First-principles data

When a neutral Ru-on-Ta antisite in TaRuSi (Pnma) (24-atom cell, from the pure elements) is calculated with HSE06 hybrid DFT (remark: doubtful: it includes the strain energy of another functional's geometry), the defect formation energy is 0.7 eV.

We ran DFT-LDA on a V<sub>As</sub><sup>0</sup> center (next to 4 Al) in rhombohedral ordered In<sub>0.5</sub>Al<sub>2.5</sub>N<sub>2</sub>As (No. 146) (48-atom simulation cell, with respect to the elemental phases) (remark: doubtful: it includes the strain energy of another functional's geometry) and found that its defect formation energy is 2.8 eV.